DFT results

When cubic Nb<sub>2</sub>MoPt (#225) is calculated with MS2, the density of states within about 0.2 eV of the Fermi energy is 1.221 states/eV per atom and the average Fermi velocity is 3.383 10⁵ m/s.
When hcp Sr (P63/mmc) is calculated with HSE06, the density of states within about 0.2 eV of the Fermi energy is 0.992 states/eV per atom and the average Fermi velocity is 4.354 10⁵ m/s.